Simulation summary

According to DFT (r2SCAN), trigonal Co2Ni in P-3m1 has a shear modulus of 107 GPa and a Young's modulus of 276 GPa.
At the DFT (r2SCAN) level, orthorhombic La3Ni6Zn5 in Immm shows a shear modulus of 25 GPa and a Young's modulus of 70 GPa.
At the r2SCAN+rVV10 level, hexagonal KTi3Sn2Sb3 in P6/mmm shows a shear modulus of 12 GPa and a Young's modulus of 33 GPa.
At the DFT (r2SCAN) level, orthorhombic Sc3CoPt2 in Cmmm shows a shear modulus of 57 GPa and a Young's modulus of 150 GPa.
According to r2SCAN+D4, tetragonal HfTe in P4/nmm has a shear modulus of 34 GPa and a Young's modulus of 82 GPa.
According to r2SCAN+U+rVV10, monoclinic NaNi2CoO6 in Cm has a shear modulus of 44 GPa and a Young's modulus of 113 GPa.
At the DFT (r2SCAN) level, trigonal Ho14Si3As13 in P-3m1 shows a shear modulus of 54 GPa and a Young's modulus of 132 GPa.
According to r2SCAN+rVV10, trigonal InCrNbO7 in P3 has a shear modulus of 34 GPa and a Young's modulus of 85 GPa.
At the DFT (r2SCAN) level, monoclinic B7N5 in C2/m shows a shear modulus of 74 GPa and a Young's modulus of 177 GPa.
According to r2SCAN+rVV10, triclinic NiNbO3 in P-1 has a shear modulus of 82 GPa and a Young's modulus of 215 GPa.
At the DFT (r2SCAN) level, tetragonal Na3AuO2 in P42/mnm shows a shear modulus of 17 GPa and a Young's modulus of 46 GPa.
At the r2SCAN+rVV10 level, triclinic KNaSb(AsF6)F4 in P1 shows a shear modulus of 8 GPa and a Young's modulus of 21 GPa.